Computed values

Formula & System & Theory & Remark & Result \\
\hline
Ti on the Al sublattice at the Σ3 (112)[1$\bar{1}$0] symmetric tilt GB of Cu3Au-structured Al$_3$Sc & one solute atom per 1.64 nm² & RPBE & not checked against measurements; the cut leaves faces that lie above the crystal's plain ones & Rice-Wang embrittlement energy per solute atom, signed negative for embrittlers and positive for cohesion enhancers, solute at its lowest-energy site on either fracture surface 0.31 eV \\
(111) twin boundary of MnP-structure NiSi doped with B on an interstitial site & one solute atom per 1.14 nm² & r2SCAN & not checked against measurements; the cut leaves faces that lie above the crystal's plain ones & Rice-Wang embrittlement energy per solute atom, signed negative for embrittlers and positive for cohesion enhancers, solute at its lowest-energy site on either fracture surface -0.48 eV; work of separation with solute minus that without, per area (solute at the most stable site of either fracture surface) -0.07 J m-2; surface segregation energy from an interstitial site in bulk NiSi, solute at its most stable site on either fracture surface (negative if bound) -2.25 eV \\